Computed values

formula & symmetry & case & functional & remark & result & observed \\
\hline
Bi1 Br6 Cd1 Cs1 & P312 & - & r2SCAN & doubtful & electron band mass 1.07 m_e & - \\
Cs1 Nd1 S2 & P6$_{3}$/mmc & -3% (0001) biaxial strain & PBEsol+U & - & magnetic moment 0.75 μ_B/atom & - \\
Rh & P6$_{3}$/mmc & -1% (0001) biaxial strain & LDA & - & calculated energy band gap 0.00 eV & unstrained Rh (Fm-3m): band gap 0 eV (a metal, no gap) \\
Cu1 Mo4 Nb2 Pt1 & Pmmm & - & PBEsol & - & DOS within ~0.2 eV of E$_{F}$ 1.064 states/eV per atom & - \\